Simulation summary

Crystal	Space group	System	Functional	Remark	Result
alpha-quartz silicon dioxide	P3221, No. 154	B-on-Si substitution paired with a P-on-Si substitution (B_Si–P_Si), minimum-energy configuration at every charge state	HSE	the supercell may bias an open shell's anisotropy; its two charges lie on unlike sites or axes; not checked against measurements	transition level above the valence band top at a hydrostatic volume change of -1.5% (+1/0) 0.715 eV; transition level above the valence band top at a hydrostatic volume change of +1.5% (+1/0) 0.623 eV; transition level above the valence band top at -2% biaxial strain in the (001) plane (+1/0) 0.793 eV; transition level above the valence band top at +2% biaxial strain in the (001) plane (+1/0) 0.481 eV; transition level above the valence band top at -1% strain under uniaxial stress along [100] in the most favourable orientation (+1/0) 0.704 eV; transition level above the valence band top at +1% strain under uniaxial stress along [100] in the most favourable orientation (+1/0) 0.628 eV
perovskite SrTiO3 with 1 N for O and 1 F for O in 4 formula units	-	lowest arrangement found, stress-free, space group Pm, pseudocubic axes a ≤ b ≤ c	r²SCAN+rVV10	not checked against measurements; functionals give different space groups; the cell is polar, so this may be a frozen ferroelectric's response; omits the quantum motion that keeps real SrTiO3 non-polar; includes local shifts around the defects	ionic polarization from formal charges 7.8 μC/cm²
amorphous InGaZnO4 of low density (5.53 g/cm³)	-	O atom (bonded to 2 In, 1 Ga and 1 Zn at 1.91 to 2.55 Å), defect-free, quenched sample 1	LAK on r²SCAN geometries	such values missed their lab check; a learned potential made the glass	quadrupole coupling C_Q of ¹⁷O 2.62 MHz
CHNH adsorbate on Co(0001)	-	-	rev-vdW-DF2	-	net Bader charge on the adsorbate -0.68 e; work function change on adsorption (one adsorbate per 0.85 nm²) -0.81 eV; highest harmonic wavenumber of the adsorbate 3322 cm-1
NaPt3O4	Pm-3n, No. 223	geometry optimized at the r²SCAN level	r²SCAN	-	ballistic conductance per area (across the (001) plane) 0.251 ×10¹⁵ S/m²; ballistic conductance per area (across the (110) plane) 0.323 ×10¹⁵ S/m²; ballistic conductance per area (across the (111) plane) 0.374 ×10¹⁵ S/m²
Al(N(CH3)2) adsorbed on W(110)	-	-	rev-vdW-DF2	-	shortest bond from adsorbate Al to surface W 2.52 Å; shortest bond from adsorbate N to surface W 2.35 Å; Al-N bond length within the adsorbate 1.90 Å; C-N bond length within the adsorbate 1.48 Å
clean Ru(0001)	-	reaction HfCl4 → HfCl3* + Cl* at a full inhibitor layer of N,N-dimethylaniline (bound by PhNMe2 → C8H10N* + ½ H2; 1.9 per nm²), simulation cell cross-section 1.57 nm²	optB88-vdW//r²SCAN+rVV10	not checked against measurements; the inhibitors move aside, over an unknown barrier	reaction energy (from the separated reactants to the adsorbed products) -0.08 eV
Si(001)-(2×1) slab with the remaining surface sites passivated by chlorine	-	band of the bend of SeH bonded to Si (one mode per cell) at the reacting site after the step H2Se(g) → SeH* + H* (at the two atoms of one dimer (bare Si and bare Si)), supercell cross-section 2.4 nm²	r²SCAN+rVV10	not checked against measurements; this method's intensities are noisy on Si and Ge, and weak ones by twofold or more; the product may have lower forms	infrared intensity (per cell, field normal to the surface) 0.0 km/mol
O vacancy near the interface between amorphous HfO2 and monolayer WSe2, HfO2 on top	-	distance to interface 2 = 3.5 Å, in a-HfO2, Hf coordination number 4	HSE06+D3(BJ)	one site in one model	net spin moment (charge state +2) 0.00 μB; shortest distance across the vacancy, Hf-Hf (charge state +2) 3.33 Å
a free-standing (110) film of 8 cation layers cut from monoclinic (P21/c) ZrO2	-	with 1 × (O replaced by 2 F) on each face per 39 Å² cell	one-shot HSE06 on r²SCAN+rVV10 orbitals and geometries	not checked against measurements; the k-mesh can miss a band edge	electron affinity (from the bulk band edge, mean of both faces) 3.74 eV
initially unpassivated, dimerized germanium (100) in the buckled p(2×2) structure, after taking up 4.7 HCl per nm² by adsorption	-	removal of one surface atom as GeCl4(g), 1.28 nm^2 surface supercell	r²SCAN+rVV10	not checked against measurements; a rebuilt layer, which a real surface needn't reach; an upper bound	removal energy (at the easiest site found, with any ligands taken from the surface) 3.64 eV
α-aluminium oxide	R-3c, No. 167	Na interstitial (Na_i)	DD-RSH-CAM	a lower state may be missing; this method missed its lab check on levels	zero phonon line (hole capture at charge 0) 9.82 eV; relaxation energy (hole capture at charge 0) 2.51 eV; mean phonon energy (hole capture at charge 0) 67 meV; lower bound on the Huang Rhys factor (hole capture at charge 0) 37.7; classical barrier to nonradiative capture (hole capture at charge 0) 5.32 eV; emission peak if radiative (hole capture at charge 0) 7.31 eV
electron-induced loss of a singly charged bromine cation from gas-phase SbHBr leaving neutral SbH and 2 free electrons	-	-	CCSD(T)//ωB97X-D3(BJ)	not checked against measurements	thermochemical threshold energy at 0 K 14.20 eV
Zr4Al3	P6/mmm, No. 191	vacant Zr site (Va_Zr), Wyckoff position 2e (Zr)	PBEsol + defect scattering theory	not checked against measurements	residual resistivity in the dilute limit (averaged over directions) 33.9 μΩ cm per at.%
S substituting for Al at the IrAl(110)/Ta-terminated WC-type TaN(0001) coincidence interface	-	1.14 nm² of interface per solute atom, surface cell ratio 9:16, relative rotation 5.9°, residual TaN strain -0.4% / -4.2%	r²SCAN	not checked against measurements; an idealized interface, with no sites tried inside the TaN; the host has moments that may be an artifact; the conductor would break within itself first	free-surface segregation energy from a substitutional site in bulk IrAl (negative if bound) (solute on the IrAl fracture surface) -3.70 eV
clean Mo(110)	-	Ru atom (bonded to 6 C, and to 4 Mo of the surface) of intact adsorbed Ru(EtCp)2, coverage 0.89 × 10¹⁴ cm⁻²	r²SCAN ΔSCF on r²SCAN+rVV10 geometries	its lab check passed, but had no case like this; partly dissociated, with a bond stretched by over 18%; its calibration, in a metal, may not carry over; less sure for a transition metal in a compound	core-level Ru 3d5/2 binding energy (from the Fermi level, calibrated to one measured line) 279.64 eV
adsorbate-free Si(001)-(2×1)	-	reaction SnCl2(g) → SnCl2* (addition to dangling bonds; the Sn atom bridges the two sites) at neighbouring atoms of two dimers in one row (bare Ge and bare Ge), periodic surface cell, 2.36 nm²	r²SCAN+rVV10	one of the step's bonds has already formed	zero-point correction to the adsorption energy before reaction 0.05 eV
amorphous In-Ga-Zn oxide (In:Ga:Zn = 5:1:3)	-	40 In atoms, defect-free, quenched sample 1	r²SCAN	not checked against measurements; a learned potential made the glass	mean initial-state In 1s binding-energy shift (of the 13 bonded to 5 O, relative to the mean of all) 0.21 eV; mean initial-state In 1s binding-energy shift (of the 27 bonded to 6 O, relative to the mean of all) -0.10 eV
amorphous Ga2O3 (a-Ga2O3)	-	O atom (neighbours Ga at 1.88 Å (which has 3 O), Ga at 1.93 Å (5 O), Ga at 1.98 Å (5 O), Ga at 2.27 Å (5 O); 2.89 Å from the defect) at interstitial H (charge -1; as H on metal; nearest metals Ga at 1.5 Å, Ga at 2.9 Å, Ga at 2.9 Å, Ga at 3.0 Å and Ga at 3.0 Å)	LAK on r²SCAN geometries	such values missed their lab check; a learned potential made the glass; usually not the lowest form at this charge; includes a lasting rearrangement of the glass	quadrupole coupling C_Q of ¹⁷O 3.10 MHz; field-gradient asymmetry η 0.42
the reaction Ir(acac)2* → Ir(CH3C(O)CHC(CH2)O)(acac)* + H* on Si-terminated IrSi(011) (axes b < a < c)	-	acac: acetylacetonate	r²SCAN+rVV10//rev-vdW-DF2	the same calculation in rev-vdW-DF2 missed its lab check	activation barrier from the adsorbed reactant 0.52 eV
monoclinic hafnium dioxide	P21/c, No. 14	Nb-on-Hf substitution (Nb_Hf), charge -1, spin 1, about C1 symmetry, nucleus: Hf with 7 O at 2.04 to 2.27 Å, 3.41 Å from the atom with the most spin, mean of 2 alike	PBEsol on HSE06 geometries	-	net spin on the atom (in its Voronoi cell) 0.018 electrons
wurtzite GaN with La on 16.7% of the cation sites	-	(0001) film at +1% biaxial strain, one quasi-random Ga40La8N48 cell, single domain	LDA	not checked against measurements	piezoelectric constant e33 1.17 C/m²; piezoelectric constant e31 -0.51 C/m²; piezoelectric constant e15 -0.43 C/m²; piezoelectric constant e31,f of a clamped film -0.94 C/m²
Si-N bond breaking in silicon nitride (modeled by the cluster Si(NH2)3-NHSiH3) by H2O with assistance from F⁻ in aqueous solution	-	associative attack at 1 molar etchant, with 3 more water molecules included explicitly	ωB97M-V/C-PCM//B3LYP-D4	this method missed its lab check; the change with temperature is unreliable; ωB97M-V's Si-N barriers are far below those from measured etch rates	log10 of the Eyring rate per bond in s⁻¹ (80 °C, 1 mol/L of etchant) -3.0
gaseous CdCl	-	-	ωB97M-V//PBE0-D3(BJ)	-	ground-state spin multiplicity 2
zinc blende silicon carbide	-	F interstitial (F_i), q = -1, n_def = 1 × 10²⁰ cm⁻³, no scattering by free carriers	HSE06 (partly with r²SCAN force constants) + T-matrix and Boltzmann transport	the same calculation in r2SCAN missed its lab check on dopants that give free carriers; the defect's scattering is probably a little low; may not be converged in the phonon mesh	lattice thermal conductivity at 300 K (with only the defect's force-constant change, as if it had no mass) 384 W/(m K)
Cu (copper)	Fm-3m, No. 225	Al_Cu–Ti_Cu defect pair, cell with 108 lattice sites, actual separation 4.41 Å, nominal site separation 4.37 Å, 2 mutual host neighbours	r²SCAN	this method missed its lab check on indium's pairs in Cu and Ag	binding energy (positive if they attract) 0.004 eV
Si2N2O	Cmc21	Zn on Si's site, in its lowest form at each charge	r²SCAN	not checked against measurements	relaxation volume (charge -2, Fermi level at the valence band top) 15.4 Å³; relaxation volume (charge -2, Fermi level at the conduction band bottom) -5.9 Å³; slope of the formation energy with tensile biaxial strain in the (001) plane (charge -2, Fermi level at the valence band top) -228 meV/%; slope of the formation energy with tensile strain under uniaxial stress along [100] (charge -2, Fermi level at the valence band top) -121 meV/%
gaseous Hf(NMe2)3(OH)	-	name: tris(dimethylamido)(hydroxo)hafnium	r²SCAN-D4//ωB97X-D3(BJ)	not checked against measurements	vertical ionization energy 7.06 eV; adiabatic ionization energy 6.72 eV
gas-phase unimolecular decomposition of the P(O)H cation to PH + O⁺	-	-	ωB97M-V//ωB97X-D3(BJ)	not checked against measurements; unsure, as CCSD(T) disagrees	dissociation energy at 0 K 9.43 eV
amorphous In2O3 (a-In2O3)	-	In atom (bonded to 5 O; 3.31 Å from the defect) at interstitial H (charge +1; as a hydroxyl; nearest metals In at 2.6 Å, In at 2.8 Å, In at 2.9 Å, In at 3.2 Å and In at 3.3 Å)	r²SCAN	such values missed their lab check, which had only other elements; a learned potential made the glass	quadrupole coupling C_Q of ¹¹⁵In 252 MHz; field-gradient asymmetry η 0.47
indium gallium oxide (amorphous, 3 In per 1 Ga)	-	Ga atom (bonded to 4 O; 3.84 Å from the defect) at an O vacancy holding one H (charge +1; as H on metal; the missing O was bonded to 4 In; nearest metals In at 2.1 Å, In at 2.2 Å, In at 2.3 Å, In at 3.0 Å and Ga at 3.3 Å)	HSE06 on r²SCAN geometries	such values missed their lab check; a learned potential made the glass; the sign means little, as η is near 1	quadrupole coupling C_Q of ⁷¹Ga 18.9 MHz
interstitial N at the Σ9 (221)[1-10] symmetric tilt grain boundary in CsCl-type RuAl	-	one segregated atom for every 0.80 nm² of boundary	RPBE	not checked against measurements	Rice-Wang change in the work of separation per solute atom (negative if embrittling) (solute at its most stable site on either fracture surface) -1.08 eV